Computed values

| Formula | Space group | Theory | E_f [eV atom⁻¹] |
|---|---|---|---|
| YPt2Cu | I4/mmm | DFT (PBEsol) | -0.7 |
| Hf2CrRh | P4/mmm | DFT (PBEsol) | -0.4 |
| Na2CdSnTe4 | I-4 | rVV10 | -0.5 |
| In3PAs2 | I4/mmm | DFT (PBEsol) | 0.0 |
| CaYB2O6 | R-3 | BLYP | -3.0 |
| AuSnSb | F-43m | r2SCAN meta-GGA | 0.0 |
| potassium hexafluoroaurate | R-3m | DFT (PBEsol) | -1.5 |
| GaAl3As3Sb | Pmm2 | PET-MAD-S 1.6 (machine-learned potential) | -0.5 |